DFT results

NMe3 adsorbed on amorphous SiO2 with 4.1 OH per nm², coverage 0.69 per nm², reacted: C3H10N (with H from the surface, unbound); rev-vdW-DF2//r2SCAN+rVV10 (remark: the same calculation in r2SCAN+rVV10 missed its lab check; one small patch, and a learned potential made the glass; the surface is metastable, as it has a lower form; other products may be lower); reactive adsorption energy relative to the gas-phase molecule (negative = exothermic) -1.25 eV
SiH(NMe2)3 adsorbed on bare Si(100), with buckled dimers (p(2×2)), coverage 0.85 per nm², reacted: split into SiC4H13N2 (on Si) and C2H6N (on Si), 1 Si-N bond opened; ωB97M-V//r2SCAN+rVV10 (remark: the same calculation in r2SCAN+rVV10 missed its lab check; other products may be lower); reactive adsorption energy relative to the gas-phase molecule (negative = exothermic) -3.53 eV